DFT-r2SCAN predicts that Fe23B6 (space group Cmmm) has a shear modulus of 106 GPa and a Young's modulus of 269 GPa. r²SCAN+rVV10 predicts that orthorhombic Sn2Hf (space group Fddd) has a shear modulus of 57 GPa and a Young's modulus of 144 GPa.